Calculated properties

1. α-quartz SiO2, As–vacancy defect pair (As(Si)–Vac(O)), total magnetization (μB): 0 for q = +1, 1 for q = 0, metastable minimum for q = +1: DD-r²SCAN (remark: one vibration describes it poorly; such values missed their lab check) Huang Rhys factor (charge +1, from the geometry of charge 0) 91, effective phonon energy (charge +1, along the +1/0 configuration coordinate) 19 meV, Huang Rhys factor (charge 0, from the geometry of charge +1) 100, effective phonon energy (charge 0, along the +1/0 configuration coordinate) 20 meV, emission width at 0 K (electron capture at charge +1) 0.60 eV, emission width at 0 K (hole capture at charge 0) 0.59 eV